Simulation summary

According to r²SCAN+rVV10, Si(nPr)(OMe)3 adsorbed on α-cristobalite SiO2(101) with 2.4 OSiMe3 and 2.4 OH per nm² (coverage 0.61 × 10¹⁴ cm⁻², molecular state) (remark: distant slab atoms move, so it may depend on the cell's size; one of several forms of this termination) has a surface deformation energy of 0.38 eV, a deformation energy of the adsorbate of 0.07 eV, an interaction energy of the deformed adsorbate and surface of -1.24 eV and a nonlocal dispersion contribution to the adsorption energy of -0.66 eV. At the ωB97M-V/C-PCM//B3LYP-D4 level, water-induced Si-C bond scission in the SiF3-CH2SiH3 cluster model of SiC or SiCO in aqueous solution (associative mechanism, in pure water, 3 extra water molecules treated explicitly) (remark: this method missed its lab check) shows an effective activation Gibbs energy at 25 °C (maximum rise above the lowest preceding minimum, reactants included) of 157.9 kJ/mol and a decadic logarithm of the Eyring–Polanyi rate per bond in s⁻¹ at 25 °C in neat water of -14.9. According to HSE06-D3(BJ)//r²SCAN+rVV10, the etch step (*Ge)GeCl3 → *GeCl + GeCl2(g) (GeCl2 leaving; once the site has reacted with 2 HCl) on Ge(100)-(2×1), with one Cl on each dimer atom (1.28 nm² cell) (remark: r2SCAN+rVV10 missed its lab check on barriers; includes the strain of a crowded layer) has a barrier height of 1.06 eV and a barrier for the reverse step, starting from the adsorbed products of 0.87 eV. At the rev-vdW-DF2 level, a 6-atom Ni cluster on bare MgO(100) (lowest form found, unreacted with the surface) (remark: the same calculation in r2SCAN+rVV10 missed its lab check; the program warned about an electronic state) shows an average binding energy per atom of the supported cluster, free-atom reference (positive = bound) of 3.16 eV.